DFT results

With r2SCAN, we obtain for self-trapped holes (peroxide, charge state +2) in amorphous In-Ga-O (In:Ga = 3:1) (within a few Å of an O site at E_V, initial d(O–In) = 2.03, 2.05, 2.21 Å) (remark: a learned potential made the glass; not checked against measurements, and a related check on crystals missed; one site in one model) a transition level (2+/0) below E_c of 1.06 eV and a transition level (2+/0) above E_v of 0.22 eV.